First-principles data

Crystal	Space group	System	Theory	Result
NbTaPdS6	Cm, monoclinic	-	GGA-PBE	density of states within about 0.2 eV of the Fermi level 0.153 states/eV per atom
Cu2Co(100)	I4/mmm, tetragonal	6.1 Å thick	r²SCAN	density of states within about 0.2 eV of the Fermi level 0.572 states/eV per atom; spin polarisation near the Fermi level -49.39 %; largest spin moment on one atom 1.963 μB
AlPd4RuI2	I4/mmm, tetragonal	-	rev-vdW-DF2	density of states within about 0.2 eV of the Fermi level 0.777 states/eV per atom
Ti6CN5(100)	C2/m, monoclinic	9.0 Å thick	GGA-PBE	density of states within about 0.2 eV of the Fermi level 0.423 states/eV per atom